Calculated properties

* low-density amorphous InGaZnO₄ (5.24 g/cm³), In atom (neighbours O at 2.05, 2.07 and 2.14 Å; nearest metal Zn at 3.25 Å; 3.18 Å from the defect) with the most spin in its sphere at an O vacancy holding one H (charge 0; as H on metal; the missing O was bonded to 2 Ga and 2 Zn; nearest metals Ga at 1.7 Å, Zn at 2.5 Å, Ga at 2.9 Å, In at 3.3 Å and Zn at 3.5 Å): LAK on r2SCAN geometries (remark: not checked against measurements; a learned potential made the glass; the isotropic part lacks core polarization; this form is never the stable one in HSE06) ¹¹⁵In isotropic hyperfine coupling constant 5910 MHz, ¹¹⁵In hyperfine coupling tensor principal component (smallest in magnitude) 5801 MHz, principal value of A(¹¹⁵In) with the second-largest magnitude 5802 MHz, principal ¹¹⁵In hyperfine coupling constant of greatest magnitude 6129 MHz